Q: What does DFT-PBE give for tungsten mononitride (WN) in P6₃mc (remark: doubtful: it includes the strain energy of another functional's geometry)?
A: The energy relative to the NiAs-type phase is 106.1 meV per atom.

Task: estimate the GFN1-xTB (tight binding) result for zincblende gallium arsenide in F4̄3m.
Answer: energy relative to the NiAs-type phase -254.6 meV per atom